Computed values

CsLi3Ta4S12 (No. 204) by DFT-PBEsol → k at 193 nm 1.053
Na2GaBO4 (No. 82) by SevenNet-l3i5 (machine-learned potential) → lowest optical phonon frequency at Γ (imaginary shown as negative) 121.5 1/cm
Mg2Ni2Si3 (No. 12) by rSCAN → DOS within ~0.2 eV of EF 0.280 states/eV per atom
Ta8Co (No. 139) by hybrid DFT (HSE06) → E_f 0.04 eV atom⁻¹
Cu2GeTe3 (No. 44), under an applied pressure of 2 GPa by hybrid DFT (HSE06) → calculated band gap 0.00 eV
K2AgCuTe2 (No. 187) by r²SCAN50 → atomic volume 30.3 Å^3/atom
TaNbMo2 (Pmmm), -3% biaxial strain in the (010) plane by MACE-MPA-0 (machine-learned potential) (remark: without LO-TO splitting) → highest phonon wavenumber at q = 0 (without LO–TO splitting) 250 1/cm
MgVCo4Ga2 (P4/mmm) by AM05 → DOS within ~0.2 eV of EF 0.962 states/eV per atom, spin polarisation of the electronic states near the Fermi level 17.96 %, largest local magnetic moment (spin contribution) 0.118 μ_B
CoPt (No. 38) by PET-OMat-S (machine-learned potential) → lowest optical phonon frequency at Γ (imaginary shown as negative) 93.81 1/cm
V3W2Al (P4/mmm) by PET-OMat-S (machine-learned potential) → Hill shear modulus 75.82 GPa, E_VRH 200.8 GPa, elastic constant C11 305.3 GPa, elastic constant C12 151.9 GPa, elastic constant C13 131.6 GPa, elastic constant C33 278.8 GPa
TiW2CrN4 (No. 156), -3.6% biaxial strain parallel to (0001), zero out-of-plane strain by DFT (r2SCAN) → DOS within ~0.4 eV of EF 0.452 states/eV per atom, elastic strain energy 73.32 meV per atom, mean in-plane normal stress in the tension-positive convention -36.50 GPa
Au3PSe4 (No. 31) by hybrid DFT (HSE06) → atomic volume 25.7 Å^3/atom
Ca2MgSi2S7 (P-421m) by vdW-DF2 → strong optical absorption onset E_onset at 10 μm⁻¹ 3.944 eV, reflectance (589 nm) 16.92 %, n(589 nm) 2.398, k at 589 nm 0.000, n(193 nm) 2.261, k at 193 nm 1.560
PuO2 (I41/amd) by DFT-PBEsol → E_f -3.21 eV atom⁻¹ [experiment: PuO2 (Fm-3m): formation enthalpy -251 kcal/mol (298 K)]
Mo2TaNbAs6 (No. 8), under an applied pressure of 6 GPa by hybrid DFT (HSE06) → atomic volume 17.1 Å^3/atom
VPd5 (No. 65), -1.6% biaxial strain parallel to (100) by DFT-PBEsol → atomic volume 14.0 Å^3/atom
Sn6Ge5Si5 (No. 156) by MACE-MPA-0 (machine-learned potential) → E_f 0.09 eV atom⁻¹
SrPbHf2O6 (No. 44) by HSE06+BSE → reflectance (589 nm) 17.00 %, n(589 nm) 2.403
MoPt3NiSi7 (No. 25) by PET-OMat-S (machine-learned potential) (remark: without LO-TO splitting) → highest phonon wavenumber at q = 0 (without LO–TO splitting) 372 1/cm
Ca3Mg2Li2P4 (No. 164) by GW (G0W0 from HSE06) → calculated smallest direct gap 3.455 eV, median energy of optical excitations 5.725 eV
MgHg2Te3 (No. 44) by DFT-PBEsol (remark: without LO-TO splitting) → highest phonon wavenumber at q = 0 (without LO–TO splitting) 245 1/cm
Mn2PbAl (No. 123) by DFT (r2SCAN) → calculated band gap 0.00 eV
LaDyNi4Ga2 (No. 187) by PET-OMat-S (machine-learned potential) → atomic volume 17.3 Å^3/atom
Ti4CrS4 (No. 87), cell parameters taken from V4CrS4 by PBEsol+DMFT → calculated band gap 0.00 eV
Ba2Ag2ZnO2S2 (No. 139) by DFT-PBEsol (remark: doubtful) → ⟨ε∞⟩ 7.068, n∞ (orientational average) 2.659
AgHS (No. 26) by evGW0@r²SCAN → calculated smallest direct gap 2.438 eV
Cs2RbTaS2Se2 (No. 37) by hybrid DFT (HSE06) → E_f -1.33 eV atom⁻¹
ZrSnS4 (No. 115), uniaxial strain ∥ [001]: -2% by hybrid DFT (HSE06) → atomic volume 23.5 Å^3/atom
orthorhombic CsPbBr3 (Pnma) by DFT-PBEsol → CBM effective mass 0.65 m_e
Li2C2N2SeS (No. 1), ordering with P1 symmetry, 67% of pairs unlike by DFT (LDA) (remark: doubtful: it includes the strain energy of another functional's geometry) → E_f -0.27 eV atom⁻¹
Ni4Ru3Al (No. 47), -0.75% biaxial strain parallel to (001) by WC → DOS within ~0.2 eV of EF 1.169 states/eV per atom
Sr2LuNbO6 (C2/m) by DFT (r2SCAN) → S-wave velocity of the polycrystalline material 3.435 km s⁻¹, elastic Debye temperature θD 474.7 K